Computed values

RuCo3N (C2); PBE; volume: 11.1 Å³ per atom
In2O (Pn-3m); WC; density of states within about 0.2 eV of the Fermi energy: 0.545 states/eV per atom